Computed values

PET-OMat-S+D3(BJ) (machine-learned potential) run on CsKMg₂As₂ (P4mm, No. 99) finished: Hill shear modulus = 15.07 GPa, Young's modulus (Voigt–Reuss–Hill average) = 37.46 GPa, elastic stiffness constant C11 = 63.24 GPa, elastic stiffness constant C12 = 8.96 GPa, elastic stiffness constant C13 = 14.05 GPa, elastic stiffness constant C33 = 29.18 GPa
MACE-MPA-0 (machine-learned potential) run on Mn2NiPt9 (P-3m1) finished: Hill shear modulus = 83.74 GPa, Young's modulus (Voigt–Reuss–Hill average) = 224.6 GPa, highest zone-center phonon frequency of the computed cell = 193.5 cm⁻¹, ΔH_mix relative to MnPt₃ (Pm-3m) and NiPt₃ (Pm-3m) = 8.676 meV/atom, Voigt-Reuss-Hill Poisson ratio ν_VRH = 0.341, longitudinal sound velocity vl (polycrystalline) = 4.422 km/s